r2SCAN+rVV10 gives In3Tl6Br14 (P3, no. 143) an electron effective mass in the ab plane of 18 m_0 and a c-axis electron effective mass of 22 m_0.

r2SCAN+U+rVV10 predicts that MnNa2I2Br2 (Cmmm, no. 65) has a c-axis electron effective mass of 0.55 m_0.

r2SCAN predicts that Ca2LaRuO6 (Pc) has an electron effective mass me* at 4° from a of 6.5 m_0, an electron effective mass along b of 6.9 m_0 and an effective mass of electrons at an angle of 4° to the normal of the ab plane of 20 m_0.

r2SCAN+rVV10 predicts that Ag2OF3 (P-1, no. 2) has an electron effective mass along [100] of 0.45 m_0 and an effective electron mass along a direction 18° from [010] of 8.5 m_0.